Relaxed structures from a DFT study of these cases:
- B on C's site with added H near the interface of SiO2 on the polar faces of 4H-SiC
- B on C's site near the interface of SiO2 on the polar faces of 4H-SiC

They can include metastable forms and reference structures, such as a clean host or a free molecule. Learned potentials proposed many of the starting structures, and made any amorphous part.

A periodic cell (BC90H9O63Si120, charge -1, net moment 1 μB), relaxed in r2SCAN:
283
Lattice="11.0972 0 0 -0.4268 11.089 0 -0.8096 0.6209 25.9901" pbc="T T T"
C 4.066 4.638 0.492
C 4.935 1.636 0.633
C 3.175 7.626 0.616
C 7.965 1.041 0.722
C 1.889 2.382 0.745
C 0.977 5.301 0.719
C 6.165 6.863 0.684
C 8.283 9.025 0.688
C 2.322 10.561 0.745
C 10.854 0.111 0.75
C 10.018 3.052 0.772
C 7.039 3.892 0.761
C 9.189 6.067 0.805
C 0.188 8.288 0.79
C 5.308 9.816 0.768
Si 3.628 2.901 1.224
Si 2.758 5.855 1.165
Si 6.601 2.178 1.335
Si 5.744 5.131 1.286
Si 7.859 7.321 1.345
Si 4.884 8.085 1.322
Si 1.899 8.819 1.336
Si 7.039 10.319 1.26
Si 1.463 0.662 1.372
Si 0.61 3.578 1.377
Si 8.742 4.318 1.383
Si -0.22 6.586 1.43
Si 9.989 9.499 1.371
Si 4.039 11.043 1.355
Si 9.637 1.365 1.486
C 3.623 2.904 3.143
C 2.753 5.846 3.114
C 1.471 0.669 3.247
C 6.6 2.155 3.215
C 5.733 5.112 3.182
C 7.881 7.318 3.224
C 4.885 8.069 3.198
C 1.91 8.807 3.219
C 10.008 9.521 3.249
C 7.043 10.309 3.172
C 4.041 11.038 3.228
C 9.607 1.388 3.317
C 0.621 3.609 3.252
C 8.74 4.357 3.252
C -0.217 6.573 3.28
Si 6.185 0.431 3.845
Si 3.188 1.186 3.848
Si 5.312 3.386 3.832
Si 2.342 4.128 3.815
Si 7.442 5.594 3.85
Si 4.452 6.34 3.817
Si 6.595 8.57 3.829
Si 0.214 1.894 3.92
Si 8.303 2.632 3.884
Si 10.449 4.845 3.888
Si 1.502 7.077 3.85
Si 9.587 7.806 3.885
Si 3.614 9.303 3.857
Si 0.628 10.029 3.879
Si 8.732 10.751 3.893
C 6.197 0.422 5.718
C 3.186 1.19 5.735
C 5.311 3.381 5.729
C 2.338 4.133 5.724
C 7.444 5.595 5.74
C 4.456 6.336 5.718
C 1.497 7.083 5.744
C 6.594 8.559 5.726
C 3.621 9.292 5.736
C 0.204 1.895 5.793
C 8.303 2.634 5.759
C 10.445 4.853 5.764
C 9.589 7.809 5.766
C 0.632 10.033 5.772
C 8.733 10.753 5.769
Si 1.501 0.669 6.415
Si 9.578 1.394 6.388
Si 6.585 2.141 6.371
Si 3.609 2.901 6.377
Si 0.639 3.629 6.381
Si 8.73 4.36 6.371
Si 5.73 5.105 6.359
Si 2.76 5.849 6.38
Si -0.211 6.582 6.372
Si 7.868 7.326 6.364
Si 4.887 8.059 6.363
Si 1.925 8.815 6.4
Si 10.02 9.535 6.4
Si 7.02 10.272 6.39
Si 4.053 11.032 6.367
C 6.584 2.164 8.248
C 8.736 4.363 8.249
C 5.728 5.1 8.245
C -0.217 6.584 8.249
C 7.867 7.322 8.241
C 1.455 0.686 8.306
C 9.55 1.387 8.26
C 3.574 2.955 8.276
C 0.63 3.634 8.261
C 2.746 5.859 8.28
C 4.893 7.991 8.258
C 1.902 8.79 8.292
C 10.025 9.533 8.285
C 7.043 10.243 8.277
B 4.063 11.033 8.303
Si 7.002 3.863 8.832
Si 9.165 6.111 8.83
Si 7.828 0.904 8.92
Si 4.856 1.776 8.949
Si 1.895 2.409 8.93
Si 10.026 3.101 8.851
Si 4.018 4.642 8.917
Si 1.046 5.35 8.91
Si 6.171 6.8 8.891
Si 3.181 7.571 8.923
Si 0.205 8.297 8.906
Si 8.315 9.038 8.899
Si 5.353 9.67 8.931
Si 2.315 10.527 8.938
Si -0.678 11.275 8.912
H 5.535 0.243 9.038
C 10.037 3.092 10.719
C 6.977 3.848 10.693
C 9.156 6.115 10.684
C 7.856 0.916 10.836
C 1.894 2.411 10.844
C 4.026 4.618 10.834
C 1.041 5.342 10.828
C 6.161 6.82 10.796
C 3.183 7.569 10.837
C 0.184 8.292 10.803
C 8.291 9.04 10.803
C 5.307 9.752 10.849
C 2.293 10.519 10.84
C -0.685 11.274 10.811
C 4.858 1.68 10.892
Si 8.721 4.352 11.113
Si 1.455 0.675 11.426
Si 5.762 5.088 11.399
Si -0.266 6.561 11.406
Si 7.875 7.297 11.396
Si 1.883 8.8 11.438
Si 10.005 9.542 11.406
Si 9.569 1.422 11.458
Si 6.588 2.164 11.459
Si 3.583 2.912 11.52
Si 0.591 3.621 11.463
Si 2.752 5.848 11.465
Si 4.894 8.047 11.485
Si 7.009 10.27 11.45
Si 4.007 10.997 11.465
C 8.728 4.338 12.841
C 1.463 0.68 13.289
C 5.804 5.077 13.289
C -0.295 6.533 13.315
C 7.892 7.27 13.301
C 1.867 8.792 13.319
C 10.007 9.558 13.283
C 7.014 10.276 13.347
C 9.574 1.453 13.449
C 6.611 2.176 13.402
C 0.553 3.627 13.427
C 2.771 5.858 13.379
C 4.909 8.046 13.433
C 4.012 10.98 13.406
C 3.568 2.926 13.488
Si 7.626 5.437 13.814
Si 8.345 2.878 13.897
Si 10.184 4.794 13.867
Si 4.542 6.294 13.942
Si 1.409 7.07 13.917
Si 9.587 7.815 13.863
Si 0.608 10.045 13.904
Si 8.72 10.778 13.945
Si 6.159 0.425 13.971
Si 3.155 1.146 13.972
Si 0.213 1.876 14.01
Si 5.337 3.409 13.979
Si 6.653 8.525 13.981
Si 3.548 9.217 14.043
Si 2.235 4.195 14.059
C 8.71 4.408 15.166
H 1.245 7.136 15.365
O 9.531 7.948 15.499
O 6.045 0.427 15.594
O 2.954 1.024 15.61
O 5.502 3.616 15.618
O 4.773 6.155 15.578
O 6.981 8.564 15.62
O 0.66 10.213 15.556
O 8.728 10.524 15.584
O 0.421 1.665 15.679
O 1.983 4.48 15.683
O 3.321 8.948 15.67
Si 8.48 9.012 16.145
Si 1.526 0.548 16.234
H 8.691 4.45 16.252
Si 5.175 4.906 16.538
Si 6.21 0.748 17.15
H 10.39 1.74 17.091
Si 2.392 5.131 17.114
O 2.437 6.748 17.122
Si 3.075 8.244 17.122
O 7.435 1.787 17.321
O 3.871 4.564 17.436
O 6.266 5.278 17.67
O 8.749 8.965 17.716
O 4.875 1.457 17.757
O 4.538 8.175 17.797
O 1.224 11.508 17.839
O 6.071 10.411 17.883
O 10.006 1.532 17.957
O 2.091 9.104 18.084
O 1.491 4.58 18.344
Si 8.596 2.154 18.384
O 8.714 3.776 18.525
Si 5.571 9.067 18.645
O 8.942 6.485 18.706
Si 8.384 7.992 18.947
Si 1.475 10.328 18.947
O 6.773 8.069 19.06
Si 4.549 2.214 19.155
O 2.986 2.597 19.294
Si 5.875 5.038 19.264
O 5.482 3.482 19.431
Si 8.695 5.079 19.489
O 0.057 10.018 19.649
Si 1.876 3.701 19.663
H 4.827 5.934 19.742
O 8.149 1.454 19.776
O 4.839 9.548 19.99
O 7.222 5.231 20.146
O 0.521 2.995 20.206
O 2.496 10.671 20.183
O 4.964 1.159 20.3
O 9.043 8.589 20.284
O 9.798 4.873 20.646
Si 4.05 10.762 20.681
Si 10.087 9.696 20.819
O 2.431 4.651 20.885
Si 8.661 1.17 21.277
Si -0.523 3.607 21.3
O 9.249 10.993 21.307
O 9.511 2.482 21.726
O 1.049 6.704 21.747
O -0.23 9.033 22.075
O 7.343 0.932 22.206
Si 1.648 5.255 22.179
O 4.517 10.665 22.23
O 0.405 4.226 22.499
Si 0.196 7.643 22.756
Si 5.62 11.525 23.071
O 9.966 6.802 23.196
O 2.531 5.521 23.506
O 5.22 1.578 23.824
O 1.148 7.92 24.039
O 8.842 4.461 24.086
O 4.102 3.704 24.208
O 9.775 2.036 24.308
O 5.083 5.993 24.294
O 3.94 8.184 24.257
O 6.68 8.251 24.261
O 2.389 10.117 24.322
O 8.71 10.381 24.318
O 6.164 10.655 24.303
O 0.003 11.238 24.32
O 2.623 1.583 24.352
Si 9.593 5.88 24.467
Si 3.682 5.181 24.604
Si 4.073 2.21 24.746
Si 5.326 7.515 24.811
Si 2.447 8.564 24.762
Si 7.322 9.671 24.83
Si 1.502 11.32 24.897
Si 9.637 11.628 24.881
Si 8.806 3.124 25.039
O 7.454 2.142 25.31
O -0.089 5.673 25.276
O 8.546 6.763 25.344
H 0.993 3.015 25.641
H 6.264 4.506 25.656
H -0.643 8.862 25.685
H 4.464 10.449 25.666

A periodic cell (BC90H9O63Si120, charge -2), relaxed in r2SCAN:
283
Lattice="11.0972 0 0 -0.4268 11.089 0 -0.8096 0.6209 25.9901" pbc="T T T"
C 4.061 4.636 0.495
C 4.929 1.636 0.63
C 3.168 7.624 0.614
C 10.846 0.107 0.749
C 7.958 1.04 0.72
C 1.884 2.38 0.748
C 0.973 5.298 0.722
C 6.158 6.861 0.682
C 8.275 9.024 0.684
C 2.313 10.559 0.739
C 10.014 3.049 0.773
C 7.034 3.894 0.757
C 9.184 6.062 0.795
C 0.175 8.285 0.783
C 5.3 9.815 0.761
Si 3.623 2.898 1.233
Si 2.754 5.853 1.175
Si 6.596 2.181 1.334
Si 5.739 5.131 1.296
Si 7.858 7.314 1.338
Si 4.877 8.085 1.327
Si 1.886 8.816 1.33
Si 7.03 10.318 1.265
Si 1.455 0.659 1.374
Si 0.606 3.576 1.384
Si 8.737 4.316 1.385
Si -0.227 6.582 1.429
Si 9.979 9.496 1.377
Si 4.031 11.042 1.354
Si 9.627 1.36 1.493
C 3.619 2.903 3.147
C 2.752 5.845 3.119
C 1.46 0.666 3.243
C 6.593 2.16 3.205
C 5.727 5.115 3.187
C 7.884 7.307 3.203
C 4.879 8.071 3.193
C 1.893 8.803 3.203
C 7.033 10.308 3.167
C 4.029 11.039 3.217
C 9.597 1.383 3.321
C 0.618 3.607 3.255
C 8.737 4.353 3.251
C -0.222 6.568 3.276
C 9.993 9.519 3.251
Si 6.172 0.437 3.843
Si 5.308 3.388 3.841
Si 2.342 4.128 3.825
Si 4.452 6.351 3.841
Si 1.496 7.074 3.849
Si 6.601 8.559 3.818
Si 3.597 9.302 3.849
Si 3.178 1.182 3.855
Si 0.205 1.891 3.923
Si 8.294 2.629 3.888
Si 10.445 4.842 3.891
Si 7.439 5.592 3.852
Si 9.581 7.801 3.886
Si 0.614 10.025 3.88
Si 8.713 10.746 3.916
C 6.176 0.459 5.691
C 3.168 1.187 5.729
C 5.309 3.391 5.738
C 2.341 4.136 5.731
C 7.447 5.585 5.741
C 4.461 6.372 5.734
C 1.49 7.074 5.74
C 6.641 8.516 5.673
C 3.565 9.295 5.699
C 0.189 1.896 5.792
C 8.295 2.633 5.764
C 10.442 4.849 5.766
C 9.594 7.801 5.765
C 0.61 10.032 5.77
C 8.691 10.744 5.786
Si 1.486 0.672 6.404
Si 9.56 1.378 6.387
Si 6.579 2.137 6.375
Si 3.608 2.888 6.386
Si 0.64 3.627 6.38
Si 8.727 4.355 6.374
Si 5.72 5.127 6.36
Si 2.777 5.862 6.38
Si -0.212 6.578 6.372
Si 7.873 7.318 6.354
Si 4.921 8.179 6.409
Si 1.907 8.804 6.387
Si 9.992 9.54 6.399
Si 6.9 10.236 6.433
Si 4.058 11.006 6.383
H 5.353 9.752 6.992
C 5.733 5.103 8.249
C 7.865 7.33 8.241
C 1.439 0.68 8.297
C 9.564 1.399 8.264
C 6.596 2.148 8.264
C 3.602 2.926 8.288
C 0.641 3.631 8.262
C 8.735 4.364 8.255
C 2.752 5.855 8.284
C -0.218 6.577 8.251
C 4.89 8.008 8.31
C 1.887 8.782 8.284
C 10.02 9.53 8.289
C 7.072 10.279 8.332
B 4.011 11.046 8.315
Si 10.037 3.107 8.85
Si 6.997 3.857 8.839
Si 9.161 6.115 8.829
Si 7.866 0.916 8.921
Si 1.912 2.398 8.92
Si 4.027 4.625 8.913
Si 1.053 5.349 8.907
Si 6.164 6.818 8.896
Si 3.189 7.574 8.922
Si 0.2 8.297 8.9
Si 8.31 9.048 8.912
Si 5.323 9.772 8.899
Si 2.302 10.526 8.931
Si -0.68 11.272 8.906
Si 4.878 1.682 8.953
C 10.05 3.097 10.722
C 6.987 3.853 10.701
C 9.162 6.118 10.687
C 7.871 0.928 10.847
C 1.907 2.409 10.843
C 4.036 4.619 10.836
C 1.051 5.344 10.829
C 6.172 6.825 10.807
C 3.187 7.574 10.844
C 0.19 8.294 10.804
C 8.301 9.04 10.819
C 2.3 10.519 10.845
C -0.677 11.276 10.813
C 4.883 1.677 10.91
C 5.321 9.773 10.862
Si 8.731 4.356 11.114
Si 1.466 0.673 11.424
Si 5.771 5.094 11.4
Si -0.258 6.563 11.403
Si 7.882 7.3 11.401
Si 1.89 8.803 11.437
Si 10.012 9.543 11.407
Si 7.014 10.275 11.45
Si 9.58 1.426 11.457
Si 6.602 2.17 11.466
Si 3.603 2.908 11.509
Si 0.605 3.621 11.458
Si 2.764 5.852 11.461
Si 4.905 8.067 11.471
Si 4.022 10.997 11.461
C 8.737 4.34 12.843
C 1.47 0.683 13.293
C 5.812 5.08 13.295
C -0.287 6.535 13.316
C 7.9 7.272 13.31
C 1.873 8.793 13.324
C 10.016 9.561 13.289
C 6.622 2.179 13.414
C 0.563 3.629 13.428
C 2.779 5.859 13.38
C 4.917 8.052 13.436
C 7.025 10.281 13.355
C 4.016 10.983 13.416
C 9.583 1.456 13.453
C 3.578 2.926 13.487
Si 7.634 5.44 13.816
Si 8.354 2.88 13.9
Si 10.194 4.796 13.866
Si 4.549 6.3 13.939
Si 1.418 7.072 13.915
Si 9.596 7.817 13.865
Si 0.616 10.047 13.905
Si 8.728 10.782 13.947
Si 6.165 0.426 13.972
Si 3.163 1.148 13.973
Si 0.222 1.879 14.009
Si 5.345 3.411 13.979
Si 6.659 8.529 13.981
Si 3.556 9.221 14.041
Si 2.247 4.195 14.054
C 8.722 4.411 15.169
H 1.253 7.133 15.364
O 9.542 7.95 15.505
O 6.051 0.424 15.599
O 2.958 1.035 15.616
O 5.503 3.618 15.623
O 4.774 6.16 15.581
O 6.989 8.568 15.626
O 0.668 10.215 15.562
O 8.739 10.528 15.59
O 0.423 1.668 15.684
O 1.997 4.478 15.684
O 3.325 8.952 15.675
Si 8.489 9.015 16.142
Si 1.531 0.553 16.232
H 8.704 4.455 16.255
Si 5.178 4.91 16.536
Si 6.212 0.75 17.149
H 10.392 1.732 17.081
Si 2.399 5.133 17.111
O 2.44 6.75 17.131
Si 3.077 8.247 17.119
O 7.436 1.791 17.326
O 3.879 4.571 17.445
O 6.27 5.28 17.671
O 8.753 8.969 17.718
O 4.877 1.462 17.756
O 4.539 8.177 17.802
O 1.226 11.511 17.841
O 6.071 10.418 17.894
O 10.01 1.538 17.952
O 2.093 9.104 18.088
O 1.495 4.582 18.341
Si 8.6 2.155 18.383
O 8.716 3.777 18.53
Si 5.571 9.07 18.646
O 8.942 6.486 18.708
Si 8.386 7.995 18.945
Si 1.476 10.33 18.945
O 6.774 8.072 19.062
Si 4.551 2.216 19.154
O 2.988 2.599 19.296
Si 5.876 5.04 19.262
O 5.483 3.484 19.436
Si 8.695 5.081 19.491
Si 1.879 3.705 19.661
H 4.83 5.936 19.743
O 0.059 10.02 19.651
O 8.157 1.452 19.775
O 4.839 9.548 19.994
O 7.222 5.234 20.147
O 0.522 2.999 20.203
O 2.496 10.674 20.183
O 4.966 1.16 20.297
O 9.043 8.59 20.284
O 9.799 4.876 20.647
Si 4.051 10.765 20.682
Si 10.089 9.696 20.821
O 2.433 4.652 20.884
Si 8.662 1.17 21.279
Si -0.521 3.609 21.299
O 9.25 10.992 21.308
O 9.514 2.482 21.722
O 1.049 6.702 21.742
O -0.23 9.028 22.073
O 7.34 0.937 22.201
Si 1.651 5.256 22.18
O 4.515 10.671 22.23
O 0.409 4.224 22.497
Si 0.195 7.638 22.757
Si 5.618 11.531 23.073
O 9.967 6.791 23.19
O 2.53 5.525 23.506
O 5.216 1.586 23.82
O 1.146 7.915 24.036
O 8.849 4.451 24.08
O 4.086 3.703 24.202
O 2.621 1.576 24.344
O 9.77 2.03 24.305
O 5.075 5.992 24.29
O 3.934 8.182 24.252
O 6.67 8.252 24.258
O 2.377 10.112 24.315
O 8.704 10.379 24.311
O 6.162 10.657 24.298
O -0.004 11.237 24.314
Si 9.595 5.871 24.466
Si 3.676 5.18 24.612
Si 4.066 2.211 24.748
Si 5.319 7.513 24.814
Si 2.442 8.561 24.766
Si 7.316 9.671 24.833
Si 1.495 11.317 24.897
Si 9.631 11.623 24.884
Si 8.805 3.119 25.043
O 7.45 2.141 25.306
O -0.088 5.672 25.274
O 8.54 6.751 25.331
H 0.991 3.015 25.643
H 6.26 4.516 25.654
H -0.668 8.859 25.678
H 4.457 10.447 25.66

A periodic cell (BC90H9O63Si120, charge -2), relaxed in r2SCAN:
283
Lattice="11.0972 0 0 -0.4268 11.089 0 -0.8096 0.6209 25.9901" pbc="T T T"
C 4.063 4.639 0.491
C 4.931 1.638 0.628
C 3.17 7.627 0.612
C 10.847 0.112 0.744
C 7.96 1.043 0.719
C 1.885 2.386 0.74
C 0.972 5.303 0.716
C 6.16 6.864 0.682
C 8.277 9.026 0.683
C 2.315 10.563 0.737
C 10.014 3.054 0.77
C 7.035 3.894 0.758
C 9.183 6.067 0.801
C 0.18 8.289 0.782
C 5.302 9.818 0.761
Si 3.624 2.902 1.228
Si 2.753 5.855 1.167
Si 6.597 2.18 1.337
Si 5.741 5.131 1.29
Si 7.855 7.322 1.346
Si 4.879 8.088 1.324
Si 1.891 8.82 1.332
Si 7.033 10.322 1.259
Si 1.456 0.665 1.366
Si 0.607 3.581 1.38
Si 8.737 4.319 1.386
Si -0.226 6.587 1.427
Si 9.982 9.5 1.37
Si 4.033 11.044 1.352
Si 9.63 1.366 1.487
C 3.619 2.906 3.141
C 2.75 5.846 3.107
C 1.461 0.672 3.232
C 6.595 2.157 3.212
C 0.618 3.612 3.25
C 5.73 5.112 3.18
C 7.877 7.32 3.22
C 4.881 8.071 3.194
C 1.899 8.807 3.207
C 9.998 9.523 3.242
C 7.038 10.313 3.164
C 4.033 11.04 3.218
C 9.6 1.391 3.315
C 8.736 4.358 3.251
C -0.223 6.573 3.273
Si 6.177 0.432 3.845
Si 3.176 1.187 3.842
Si 5.308 3.386 3.839
Si 2.341 4.131 3.824
Si 4.448 6.341 3.819
Si 1.497 7.074 3.846
Si 6.593 8.576 3.829
Si 0.21 1.897 3.92
Si 8.296 2.634 3.888
Si 10.445 4.846 3.891
Si 7.438 5.596 3.853
Si 9.583 7.807 3.886
Si 3.604 9.304 3.852
Si 0.618 10.033 3.872
Si 8.724 10.753 3.896
C 6.188 0.422 5.709
C 3.167 1.192 5.715
C 5.312 3.379 5.734
C 2.343 4.139 5.728
C 7.442 5.598 5.739
C 4.454 6.338 5.708
C 1.49 7.074 5.728
C 6.598 8.57 5.715
C 3.604 9.291 5.718
C 0.197 1.903 5.787
C 8.296 2.637 5.761
C 10.442 4.853 5.762
C 9.587 7.81 5.762
C 0.618 10.04 5.753
C 8.723 10.757 5.77
Si 1.487 0.673 6.416
Si 9.576 1.398 6.391
Si 6.582 2.13 6.382
Si 3.607 2.893 6.392
Si 0.643 3.633 6.386
Si 8.728 4.363 6.376
Si 5.725 5.11 6.364
Si 2.765 5.862 6.405
Si -0.212 6.582 6.375
Si 7.864 7.333 6.366
Si 4.891 8.064 6.36
Si 1.901 8.803 6.381
Si 10.013 9.54 6.402
Si 7.007 10.282 6.41
Si 4.036 11.037 6.358
C 5.734 5.101 8.245
C -0.218 6.576 8.248
C 7.877 7.328 8.239
C 4.947 8.008 8.212
C 1.832 8.784 8.232
C 1.452 0.677 8.299
C 9.564 1.398 8.261
C 6.603 2.153 8.26
C 3.601 2.938 8.288
C 0.645 3.64 8.263
C 8.737 4.366 8.251
C 2.768 5.901 8.295
C 10.005 9.537 8.284
C 7.023 10.267 8.293
B 4.039 11.072 8.25
Si 10.041 3.11 8.848
Si 7.001 3.859 8.838
Si 9.17 6.115 8.828
Si 7.855 0.905 8.909
Si 4.882 1.691 8.935
Si 1.912 2.396 8.918
Si 4.015 4.649 8.913
Si 1.077 5.368 8.907
Si 6.173 6.82 8.874
Si 0.189 8.299 8.889
Si 8.292 9.056 8.898
Si 5.241 9.744 8.94
Si 2.352 10.476 8.929
Si -0.667 11.275 8.902
Si 3.228 7.732 8.968
H 3.605 9.219 9.536
C 10.048 3.096 10.717
C 6.987 3.851 10.697
C 9.162 6.118 10.683
C 7.871 0.922 10.835
C 1.906 2.409 10.84
C 4.035 4.612 10.836
C 1.049 5.341 10.831
C 6.168 6.825 10.79
C 0.189 8.294 10.797
C 8.298 9.044 10.806
C 2.296 10.524 10.846
C -0.677 11.276 10.808
C 4.881 1.672 10.895
C 3.183 7.537 10.888
C 5.331 9.771 10.873
Si 8.73 4.355 11.109
Si 1.464 0.674 11.422
Si 9.579 1.424 11.448
Si 5.767 5.093 11.392
Si -0.256 6.564 11.398
Si 7.879 7.301 11.389
Si 1.895 8.795 11.441
Si 10.013 9.542 11.398
Si 6.599 2.165 11.454
Si 3.603 2.903 11.502
Si 0.604 3.621 11.455
Si 2.76 5.833 11.479
Si 4.898 8.056 11.483
Si 7.02 10.275 11.452
Si 4.018 10.996 11.461
C 8.736 4.339 12.838
C 1.466 0.681 13.294
C 5.811 5.079 13.289
C -0.288 6.533 13.313
C 7.898 7.272 13.301
C 1.869 8.79 13.33
C 10.014 9.56 13.282
C 9.58 1.455 13.447
C 6.62 2.176 13.403
C 0.561 3.626 13.429
C 2.776 5.846 13.399
C 4.919 8.047 13.444
C 7.026 10.28 13.355
C 4.016 10.98 13.415
C 3.577 2.92 13.484
Si 7.632 5.439 13.809
Si 8.352 2.878 13.892
Si 10.193 4.795 13.862
Si 4.547 6.294 13.942
Si 1.415 7.066 13.92
Si 9.595 7.815 13.857
Si 0.614 10.044 13.904
Si 8.729 10.781 13.943
Si 6.164 0.424 13.968
Si 3.161 1.145 13.971
Si 0.218 1.876 14.007
Si 5.343 3.407 13.971
Si 6.659 8.527 13.981
Si 3.554 9.217 14.041
Si 2.244 4.186 14.062
C 8.717 4.409 15.163
H 1.242 7.126 15.369
O 9.542 7.948 15.498
O 6.054 0.429 15.596
O 2.956 1.031 15.614
O 5.505 3.611 15.617
O 4.782 6.154 15.584
O 6.992 8.567 15.626
O 0.663 10.213 15.561
O 8.743 10.528 15.587
O 0.418 1.664 15.684
O 1.993 4.457 15.695
O 3.325 8.949 15.676
Si 8.493 9.014 16.138
Si 1.528 0.55 16.228
H 8.697 4.453 16.249
Si 5.183 4.901 16.533
Si 6.213 0.752 17.146
H 10.39 1.721 17.079
Si 2.403 5.124 17.113
O 2.446 6.741 17.129
Si 3.077 8.241 17.118
O 7.436 1.793 17.326
O 3.884 4.563 17.446
O 6.276 5.268 17.67
O 8.761 8.968 17.714
O 4.879 1.464 17.757
O 4.538 8.176 17.804
O 1.228 11.507 17.838
O 6.07 10.419 17.891
O 10.01 1.532 17.953
O 2.09 9.095 18.088
O 1.501 4.581 18.35
Si 8.602 2.154 18.381
O 8.724 3.775 18.531
Si 5.574 9.069 18.642
O 8.947 6.486 18.708
Si 8.39 7.995 18.94
Si 1.479 10.326 18.941
O 6.779 8.072 19.055
Si 4.554 2.215 19.157
O 2.99 2.595 19.305
Si 5.879 5.036 19.26
O 5.485 3.482 19.445
Si 8.699 5.081 19.489
Si 1.882 3.702 19.667
H 4.834 5.936 19.739
O 0.062 10.021 19.652
O 8.156 1.453 19.774
O 4.849 9.546 19.995
O 7.225 5.233 20.145
O 0.525 2.997 20.209
O 2.502 10.668 20.178
O 4.97 1.157 20.298
O 9.045 8.591 20.281
O 9.8 4.877 20.649
Si 4.055 10.76 20.679
Si 10.09 9.697 20.817
O 2.434 4.65 20.892
Si 8.662 1.171 21.276
Si -0.521 3.609 21.301
O 9.252 10.993 21.308
O 9.513 2.483 21.724
O 1.044 6.701 21.746
O -0.231 9.032 22.073
O 7.342 0.935 22.202
Si 1.648 5.255 22.183
O 4.516 10.667 22.23
O 0.405 4.225 22.501
Si 0.191 7.641 22.757
Si 5.618 11.53 23.07
O 9.96 6.801 23.193
O 2.528 5.526 23.509
O 5.217 1.585 23.817
O 1.145 7.918 24.037
O 8.84 4.46 24.08
O 4.093 3.706 24.201
O 2.623 1.58 24.343
O 9.768 2.036 24.302
O 5.078 5.995 24.29
O 3.935 8.185 24.253
O 6.671 8.255 24.256
O 2.378 10.115 24.313
O 8.705 10.382 24.311
O 6.163 10.661 24.3
O -0.003 11.244 24.312
Si 9.586 5.88 24.466
Si 3.679 5.183 24.609
Si 4.069 2.213 24.745
Si 5.321 7.516 24.812
Si 2.443 8.564 24.764
Si 7.317 9.673 24.83
Si 1.496 11.321 24.894
Si 9.631 11.629 24.879
Si 8.802 3.126 25.04
O 7.448 2.147 25.305
O -0.095 5.677 25.27
O 8.534 6.759 25.337
H 0.992 3.024 25.635
H 6.262 4.508 25.654
H -0.655 8.863 25.677
H 4.458 10.448 25.66
